Computed values

Q: What does r²SCAN+rVV10 give for RbTlPaBr6 in P-31c?
A: The volume is 40 Å³/atom.

Q: What does r²SCAN+rVV10 give for monoclinic C7H13N3O5 in P2_1?
A: The volume is 8 Å³/atom.

Q: What does r²SCAN+rVV10 give for monoclinic Y6BiAs2Te3 in C2/m?
A: The volume is 28 Å³/atom.

Task: estimate the r2SCAN meta-GGA result for monoclinic AcCO in C2/m.
Answer: volume 19 Å³/atom

Task: estimate the r2SCAN meta-GGA result for orthorhombic Y6RhPt5 in Immm.
Answer: volume 21 Å³/atom

Q: What does r2SCAN meta-GGA give for tetragonal Zr3NbPd2 in P4/mmm?
A: The volume is 19 Å³/atom.

Task: estimate the r²SCAN+U+rVV10 result for monoclinic AcFe2I8 in Cm.
Answer: volume 43 Å³/atom

Q: What does r2SCAN meta-GGA give for orthorhombic CsBa2PuO5 in Immm?
A: The volume is 20 Å³/atom.